formula & space group & system & functional & remark & result \\
\hline
lanthanum aluminum telluride LaAlTe$_2$ & Pm & - & PBEsol & doubtful & average ε$_∞$ 21.14; polarization-averaged long-wavelength refractive index 4.598 \\
ordered Sr$_{0.75}$Ca$_{0.25}$Se$_2$ & P2 & +2.4% uniaxial deformation along [001] & TPSSh & - & computed E$_g$ (direct) 1.337 eV \\
TiPtCuIn intermetallic & F-43m & - & PBEsol & - & lowest Γ-point phonon frequency excluding acoustic modes (imaginary reported as negative) 96.67 cm⁻¹ \\
IO2F & Cc & - & LDA & doubtful: it relaxed to a cell whose proportions differ from the given one's by over 8% & lowest Γ-point phonon frequency excluding acoustic modes (imaginary reported as negative) 72.42 cm⁻¹ \\
MoCoRh$_5$Pb intermetallic & Pmmm & - & HSEsol & - & density of states N(E) averaged over approximately E$_F$ ± 0.2 eV 0.428 states/eV per atom \\
Be$_2$Zn$_2$TeSe$_3$ & C2 & - & PET-MAD-S 1.6 (machine-learned potential) & - & volume 21.1 Å^3/atom \\
D022 niobium trialuminide & - & (110) in-plane biaxial strain of -2.4%, no out-of-plane cell relaxation & r2SCAN & - & average nearest-neighbour interatomic distance 2.646 Å; shortest center-to-vertex distance in the Al coordination polyhedron 2.646 Å; maximum first-shell bond length around aluminum 2.823 Å \\
KBrCl$_2$ & R-3m & constrained to the RbBrCl$_2$ lattice & r2SCAN & - & lowest Γ-point phonon frequency excluding acoustic modes (imaginary reported as negative) 36.62 cm⁻¹; average ε$_∞$ 3.055; polarization-averaged long-wavelength refractive index 1.748; n$_e$ − n$_o$ 0.587 \\